| formula | space group | case | theory | result |
|---|---|---|---|---|
| GaAlN2 | P3m1 | (11-20) surface, 6.3 Å film | DFT-PBEsol | mean nearest-neighbor separation 1.844 Å; film thickness (nucleus to nucleus) 4.819 Å; shortest nearest-neighbor distance 1.797 Å |
| Ga6Te3SeS2 | - | sheet | DFT-PBE | mean nearest-neighbor separation 2.512 Å; vertical height h between the lowest and highest atoms 4.961 Å; unit-cell edge length a 6.798 Å; mean interatomic distance between selenium and its 3 nearest neighbouring atoms 2.565 Å; mean interatomic distance between sulfur and its 3 nearest neighbouring atoms 2.443 Å |
| C2GaTa | R3m | (11-20) surface plane, 5.2-Å-thick slab | DFT-PBE | mean nearest-neighbor separation 1.993 Å; film thickness (nucleus to nucleus) 3.507 Å; shortest nearest-neighbor distance 1.941 Å |
| NbTe4W | Pmn2_1 | nanosheet, number of layers: 1 | PBE+D3(BJ) | mean nearest-neighbor separation 2.770 Å; vertical height h between the lowest and highest atoms 4.287 Å; unit-cell edge length a 3.309 Å; cell parameter along the b axis 6.483 Å |
| Cu4Pt | - | (001) surface slab, slab thickness ca. 13 Å, Miller indices {110} in the underlying cubic lattice, Au substitution at the outermost Cu positions | DFT-PBE | mean nearest-neighbor separation 2.619 Å; vertical height h between the lowest and highest atoms 12.41 Å; distance from a substituted site to the nearest host atom in the film 2.698 Å |
| BaCd2Sb2 | P-3m1 | (11-20) surface, 9.7 Å film | DFT-PBE | mean nearest-neighbor separation 3.005 Å; film thickness (nucleus to nucleus) 7.667 Å; shortest nearest-neighbor distance 2.864 Å |
| Al5Cu4Fe | C2/m | (010) surface plane, 8.0-Å-thick slab | DFT-PBEsol | mean nearest-neighbor separation 2.449 Å; film thickness (nucleus to nucleus) 6.175 Å; shortest nearest-neighbor distance 2.411 Å |
| CePt2Si2 | P4/nmm | (100) surface plane, 4.2-Å-thick slab | DFT-PBEsol | mean nearest-neighbor separation 2.499 Å; film thickness (nucleus to nucleus) 2.424 Å; shortest nearest-neighbor distance 2.373 Å |
| Mo3N2W | Imm2 | (100) surface plane, 6.3-Å-thick slab | DFT-PBEsol | mean nearest-neighbor separation 2.060 Å; film thickness (nucleus to nucleus) 4.458 Å; shortest nearest-neighbor distance 1.981 Å |
| C3Ge | Imm2 | (100) surface plane, 5.7-Å-thick slab | DFT-PBEsol | mean nearest-neighbor separation 1.571 Å; film thickness (nucleus to nucleus) 4.663 Å; shortest nearest-neighbor distance 1.356 Å |
| rhombohedral aluminum carbide | - | (11-20) surface plane, 6.7-Å-thick slab | DFT-PBEsol | mean nearest-neighbor separation 1.952 Å; film thickness (nucleus to nucleus) 5.171 Å; shortest nearest-neighbor distance 1.924 Å |
| wurtzite zinc sulfide | - | (10-10) surface plane, 6.7-Å-thick slab | DFT-PBE | mean nearest-neighbor separation 2.272 Å; film thickness (nucleus to nucleus) 4.803 Å; shortest nearest-neighbor distance 2.232 Å |